Simulation summary

Crystal  Case  Functional  Remark  Result
In-Zn-O in the amorphous phase (In:Zn at. ratio 5:1)  O atom (bonded to 3 In and 1 Zn; 3.43 Å from the defect) at an O vacancy holding one H (charge +1; as H on metal; the missing O was bonded to 3 In; nearest metals In at 2.0 Å, In at 2.0 Å, In at 2.2 Å, Zn at 3.3 Å and In at 3.6 Å)  DFT-r2SCAN  such values missed their lab check; a learned potential made the glass  NQCC C_Q for ¹⁷O 2.32 MHz; quadrupolar asymmetry 0.57
amorphous-phase Ga2O3  O atom (bonded to 3 Ga; 3.90 Å from the defect) at an O vacancy (charge +2; the missing O was bonded to 3 Ga; nearest metals Ga at 1.6 Å, Ga at 2.0 Å, Ga at 2.1 Å, Ga at 3.6 Å and Ga at 3.6 Å)  DFT-r2SCAN  such values missed their lab check; a learned potential made the glass; includes a lasting rearrangement of the glass  NQCC C_Q for ¹⁷O 2.90 MHz; quadrupolar asymmetry 0.08
In-Zn-O in the amorphous phase (In:Zn at. ratio 1:3)  O atom (bonded to 1 In and 3 Zn; 2.28 Å from the defect) at an O vacancy (charge +2; the missing O was bonded to 4 Zn; nearest metals Zn at 1.5 Å, Zn at 1.9 Å, Zn at 2.8 Å, Zn at 2.9 Å and Zn at 3.0 Å)  HSE06 on r2SCAN geometries  such values missed their lab check; a learned potential made the glass; includes a lasting rearrangement of the glass; the sign means little, as η is near 1  NQCC C_Q for ¹⁷O 3.67 MHz
In-Ga-O in the amorphous phase (In:Ga at. ratio 1:2)  O atom (bonded to 1 In and 2 Ga; 3.83 Å from the defect) at an O vacancy (charge 0; the missing O was bonded to 3 Ga; nearest metals Ga at 1.4 Å, Ga at 1.6 Å, Ga at 2.3 Å, In at 3.2 Å and In at 3.7 Å)  HSE06 on r2SCAN geometries  such values missed their lab check; a learned potential made the glass; includes a lasting rearrangement of the glass  NQCC C_Q for ¹⁷O 5.41 MHz
amorphous mixed oxide of indium, gallium and zinc in the atomic proportions 1:3:6  O atom (bonded to 1 In, 1 Ga and 2 Zn; to 1 In, 1 Ga and 1 Zn without the defect; 3.36 Å from the defect) at interstitial H (charge -1; as H on metal; nearest metals Zn at 1.7 Å, Ga at 1.9 Å, Ga at 2.8 Å, In at 2.8 Å and Zn at 2.9 Å)  HSE06 on r2SCAN geometries  such values missed their lab check; a learned potential made the glass; usually not the lowest form at this charge  NQCC C_Q for ¹⁷O 3.52 MHz
amorphous mixed oxide of indium, gallium and zinc in the atomic proportions 3:1:1  O atom (neighbours Zn at 1.85 Å (which has 4 O), Zn at 1.95 Å (4 O), In at 2.15 Å (5 O); 2.55 Å from the defect) at interstitial H (charge -1; as H on metal; nearest metals Zn at 1.6 Å, In at 1.9 Å, In at 2.3 Å, Zn at 3.0 Å and Zn at 3.5 Å)  DFT-r2SCAN  such values missed their lab check; a learned potential made the glass; usually not the lowest form at this charge  NQCC C_Q for ¹⁷O 4.68 MHz; quadrupolar asymmetry 0.34
Ga-Zn-O in the amorphous phase (Ga:Zn at. ratio 1:5)  O atom (bonded to 1 Ga and 2 Zn; 2.62 Å from the defect) at an O vacancy (charge 0; the missing O was bonded to 1 Ga and 3 Zn; nearest metals Ga at 1.5 Å, Zn at 1.6 Å, Zn at 2.7 Å, Zn at 2.8 Å and Zn at 3.1 Å)  HSE06 on r2SCAN geometries  such values missed their lab check; a learned potential made the glass  NQCC C_Q for ¹⁷O 4.64 MHz
Ga-Zn-O in the amorphous phase (Ga:Zn at. ratio 2:1)  O atom (bonded to 2 Ga and 1 Zn; 3.68 Å from the defect) at interstitial H (charge -1; as a hydroxyl; nearest metals Zn at 2.4 Å, Ga at 2.4 Å, Ga at 2.4 Å, Zn at 2.5 Å and Ga at 2.6 Å)  DFT-r2SCAN  such values missed their lab check; a learned potential made the glass; metals trap two of the electrons; includes a lasting rearrangement of the glass  NQCC C_Q for ¹⁷O 5.73 MHz; quadrupolar asymmetry 0.39